DFT (r2SCAN) gives VMnCo4Si2 [R-3m] a magnetic moment per atom of 1.0 μ_B/atom.

DFT (r2SCAN) gives Sc5Ge2Bi2 [#64] a magnetic moment per atom of 0.0 μ_B/atom.

DFT (r2SCAN) gives YZrN [#187] a magnetic moment per atom of 0.0 μ_B/atom.

r2SCAN0 predicts that Sr2Sc2(B2O5)(BO3)2 [#2] has a magnetic moment per atom of 0.0 μ_B/atom.

r2SCAN+rVV10 gives LaY3S6 [#11] a magnetic moment per atom of 0.0 μ_B/atom.

DFT (r2SCAN) predicts that Y11Ag4In9 [#65] has a magnetic moment per atom of 0.0 μ_B/atom.

DFT (r2SCAN) gives Rb2Te3O7 [#2] a magnetic moment per atom of 0.0 μ_B/atom.

r2SCAN+rVV10 predicts that Na2CuAs [#63] has a magnetic moment per atom of 0.0 μ_B/atom.

DFT-PBEsol predicts that Nd2Cu2Cd [#65] (remark: 4f moments left out) has a magnetic moment per atom of 0.0 μ_B/atom.

DFT (r2SCAN) predicts that LiYMgWO6 [#4] has a magnetic moment per atom of 0.0 μ_B/atom.

r2SCAN+rVV10 predicts that Pr4BiTe3 [#139] (remark: 4f moments left out) has a magnetic moment per atom of 0.0 μ_B/atom.

hybrid DFT (HSE06) predicts that bismuth orthoborate [#14] has a magnetic moment per atom of 0.0 μ_B/atom.

DFT (r2SCAN) gives TiV2N [#129] a magnetic moment per atom of 0.0 μ_B/atom.

r2SCAN+rVV10 predicts that Ti3GeO8 [#21] has a magnetic moment per atom of 0.0 μ_B/atom.

r2SCAN0 predicts that spinel CdAl2O4 [Fd-3m] has a magnetic moment per atom of 0.0 μ_B/atom.

r2SCAN+rVV10 predicts that Y6Se2S3 [C2/m] has a magnetic moment per atom of 0.0 μ_B/atom.

DFT (r2SCAN) gives Sr2Au3Bi [#69] a magnetic moment per atom of 0.0 μ_B/atom.

DFT (r2SCAN) predicts that LiSnTe2 [#15] has a magnetic moment per atom of 0.0 μ_B/atom.

DFT (r2SCAN) predicts that NbPd6Au [#123] has a magnetic moment per atom of 0.0 μ_B/atom.

r2SCAN+rVV10 predicts that BiSnTe3 [R3m] has a magnetic moment per atom of 0.0 μ_B/atom.

DFT (r2SCAN) gives face-centered cubic cobalt a magnetic moment per atom of 1.8 μ_B/atom. As measured, it has a saturation moment per atom of 1.7 μB (fcc, approximate value).

HSE06+D3 gives CdGa4Sb4S [R3m] a magnetic moment per atom of 0.0 μ_B/atom.

DFT (r2SCAN) gives Fe3Co4Si [I4/mmm] a magnetic moment per atom of 2.0 μ_B/atom.

DFT (r2SCAN) gives Ca5Si2N6 [#15] a magnetic moment per atom of 0.0 μ_B/atom.